{"compound": "P42/nmc tetragonal Hf₀.₅Zr₀.₅O₂ containing 6.25% germanium on the metal sites", "system": "clamped to the polar phase's (001) plane at +1% biaxial strain, in its own lowest orientation, one quasi-random Hf15Zr15Ge2O64 cell", "method": "DFT-PBEsol", "remark": "the same calculation in r2SCAN+rVV10 missed its lab check; the tetragonal cell is distorted, and is tetragonal only on average", "mean static permittivity (at fixed strain)": 26.8, "static permittivity normal to the film (at fixed strain, with its fourfold axis in the film's plane)": 32.3, "lowest principal static permittivity (at fixed strain)": 18.9, "middle principal static permittivity (at fixed strain)": 29.1, "highest principal static permittivity (at fixed strain)": 32.3}
{"compound": "P21/c monoclinic ZrO₂ with 12.5% La and 6.25% Ti cation-site substitution and 3.12% compensating O-site vacancies", "system": "stress-free, one quasi-random Zr26La4Ti2O62 cell", "method": "DFT-PBEsol", "mean static permittivity (at fixed strain)": 24.1, "lowest principal static permittivity (at fixed strain)": 19.6, "middle principal static permittivity (at fixed strain)": 25.3, "highest principal static permittivity (at fixed strain)": 27.6}
{"compound": "Hf₀.₂₅Zr₀.₇₅O₂:Ge (6.25 cat%) in the monoclinic P21/c phase", "system": "stress-free, one quasi-random Zr23Hf7Ge2O64 cell", "method": "DFT-HSE06", "mean static permittivity (at fixed strain)": 19.0, "lowest principal static permittivity (at fixed strain)": 16.5, "middle principal static permittivity (at fixed strain)": 19.4, "highest principal static permittivity (at fixed strain)": 21.0}
{"compound": "P42/nmc tetragonal HfO₂ containing 12.5% cerium on the metal sites", "system": "clamped to the polar phase's (111) plane at -2% biaxial strain, in its own lowest orientation, one quasi-random Hf28Ce4O64 cell", "method": "DFT-PBEsol", "remark": "the same calculation in r2SCAN+rVV10 missed its lab check; the tetragonal cell is distorted, and is tetragonal only on average", "mean static permittivity (at fixed strain)": 26.4, "static permittivity normal to the film (at fixed strain, with its fourfold axis at about 55° to the film's normal)": 22.8, "lowest principal static permittivity (at fixed strain)": 19.0, "middle principal static permittivity (at fixed strain)": 26.1, "highest principal static permittivity (at fixed strain)": 34.0}
{"compound": "t-phase ZrO₂ (P42/nmc) with 12.5% Gd (cation-site basis) and 3.12% compensating O vacancies (O-site basis)", "system": "clamped to the polar phase's (001) plane at 0% biaxial strain, in its own lowest orientation, one quasi-random Zr28Gd4O62 cell", "method": "DFT-PBEsol", "remark": "the same calculation in r2SCAN+rVV10 missed its lab check; the tetragonal cell is distorted, and is tetragonal only on average", "mean static permittivity (at fixed strain)": 34.4, "static permittivity normal to the film (at fixed strain, with its fourfold axis in the film's plane)": 37.2, "lowest principal static permittivity (at fixed strain)": 25.7, "middle principal static permittivity (at fixed strain)": 36.8, "highest principal static permittivity (at fixed strain)": 40.7}
{"compound": "tetragonal (P42/nmc) Hf0.5Zr0.5O2 with Fe on 6.25% of the cation sites and compensating vacancies on 1.56% of the O sites", "system": "stress-free, one quasi-random Hf15Zr15Fe2O63 cell", "method": "DFT-PBEsol", "remark": "the same calculation in r2SCAN+rVV10 missed its lab check; the cell is held, and may deform if free; linear only in small fields; functionals disagree widely", "mean static permittivity (at fixed strain)": 50.3, "lowest principal static permittivity (at fixed strain)": 21.2, "middle principal static permittivity (at fixed strain)": 57.6, "highest principal static permittivity (at fixed strain)": 72.2}
{"compound": "polar Pca2₁ phase of HfO₂ with 12.5 cat.% Al and 12.5 cat.% Ta", "system": "stress-free, one quasi-random Hf24Al4Ta4O64 cell", "method": "DFT (LDA)", "mean static permittivity (at fixed strain)": 22.7, "static permittivity along the long axis a (at fixed strain)": 19.1, "static permittivity along b (at fixed strain)": 25.0, "static permittivity along the polar axis c (at fixed strain)": 24.1}
{"compound": "P42/nmc tetragonal ZrO₂ containing 6.25% cerium on the metal sites", "system": "clamped to the polar phase's (001) plane at 0% biaxial strain, in its own lowest orientation, one quasi-random Zr30Ce2O64 cell", "method": "r2SCAN+rVV10", "remark": "this method missed its lab check", "mean static permittivity (at fixed strain)": 51.3, "static permittivity normal to the film (at fixed strain, with its fourfold axis in the film's plane)": 67.3, "lowest principal static permittivity (at fixed strain)": 19.0, "middle principal static permittivity (at fixed strain)": 67.3, "highest principal static permittivity (at fixed strain)": 67.7}
{"compound": "HfO₂:Si (12.5 cat%) in the monoclinic P21/c phase", "system": "stress-free, one quasi-random Hf28Si4O64 cell", "method": "DFT-PBEsol", "remark": "the monoclinic phase is strongly distorted", "mean static permittivity (at fixed strain)": 19.2, "lowest principal static permittivity (at fixed strain)": 15.7, "middle principal static permittivity (at fixed strain)": 19.8, "highest principal static permittivity (at fixed strain)": 22.0}
{"compound": "Ba-alloyed RP Sr₂TiO₄ (4 Sr → Ba per 4 f.u.)", "system": "lowest arrangement found, stress-free, space group P4/nmm, the ideal Ruddlesden-Popper cell's axes a ≤ b, single domain at 0 K and fixed strain", "method": "DFT-PBEsol", "remark": "the same calculation in r2SCAN+rVV10 missed its lab check", "mean static permittivity": 140, "static permittivity along a": 199, "static permittivity along b": 199, "static permittivity along c": 20.4}
{"compound": "tetragonal (P42/nmc) ZrO2 with Sc on 6.25% of the cation sites, compensating vacancies on 1.56% of the O sites and uncompensated vacancies on 1.56% of the O sites", "system": "stress-free, one quasi-random Zr30Sc2O62 cell", "method": "DFT (LDA)", "remark": "the same calculation in r2SCAN+rVV10 missed its lab check", "mean static permittivity (at fixed strain)": 37.9, "lowest principal static permittivity (at fixed strain)": 22.1, "middle principal static permittivity (at fixed strain)": 44.9, "highest principal static permittivity (at fixed strain)": 46.7}
{"compound": "anatase-structured TiO₂–ZrO₂ ordered as a (001) superlattice", "system": "3 and 1 cation planes in turn, stress-free, space group C2, the ideal anatase cell's axes a ≤ b, single domain at 0 K and fixed strain", "method": "r2SCAN+rVV10 with PBEsol's Born charges and ε∞", "remark": "this method missed its lab check; the cell is polar, so this may be a frozen ferroelectric's response; its symmetry isn't settled", "mean static permittivity": 46.7, "static permittivity normal to the layers": 23.8, "static permittivity along a": 58.0, "static permittivity along b": 58.0, "static permittivity along c": 23.9}
{"compound": "orthorhombic Pca2₁ Hf₀.₅Zr₀.₅O₂", "system": "(111) film at +3% biaxial strain, one quasi-random Hf16Zr16O64 cell", "method": "DFT (LDA)", "remark": "not checked against measurements", "mean static permittivity (at fixed strain)": 27.0, "static permittivity normal to the film (at fixed strain)": 25.2, "mean optical permittivity": 5.32, "static permittivity along the long axis a (at fixed strain)": 22.1, "static permittivity along b (at fixed strain)": 29.6, "static permittivity along the polar axis c (at fixed strain)": 29.2}
{"compound": "Ce-alloyed polar Pca2₁ ZrO₂ with Ce on 12.5% of cation sites", "system": "(001) film at -2% biaxial strain, one quasi-random Zr28Ce4O64 cell", "method": "DFT-PBEsol", "remark": "not checked against measurements", "mean static permittivity (at fixed strain)": 28.0, "static permittivity normal to the film (at fixed strain)": 32.4, "mean optical permittivity": 5.83, "static permittivity along the long axis a (at fixed strain)": 23.3, "static permittivity along b (at fixed strain)": 28.2, "static permittivity along the polar axis c (at fixed strain)": 32.4}
{"compound": "polar Pca2₁ HfO₂ containing Ca on 3.12% of cation sites together with compensating O-site vacancies on 1.56% of O sites", "system": "(001) film at -3% biaxial strain, one quasi-random Hf31CaO63 cell", "method": "DFT-r2SCAN", "remark": "not checked against measurements", "mean static permittivity (at fixed strain)": 19.5, "static permittivity normal to the film (at fixed strain)": 21.4, "mean optical permittivity": 4.68, "static permittivity along the long axis a (at fixed strain)": 17.3, "static permittivity along b (at fixed strain)": 19.9, "static permittivity along the polar axis c (at fixed strain)": 21.4}
{"compound": "tetragonal Hf₀.₅Zr₀.₅O₂ in P42/nmc with Al at 12.5% and Ti at 6.25% of the cation sites and O vacancies at 3.12% of the O sites for charge neutrality", "system": "stress-free, one quasi-random Hf13Zr13Al4Ti2O62 cell", "method": "DFT-PBEsol", "remark": "the same calculation in r2SCAN+rVV10 missed its lab check; the tetragonal cell is distorted, and is tetragonal only on average", "mean static permittivity (at fixed strain)": 43.8, "lowest principal static permittivity (at fixed strain)": 20.6, "middle principal static permittivity (at fixed strain)": 40.7, "highest principal static permittivity (at fixed strain)": 70.1}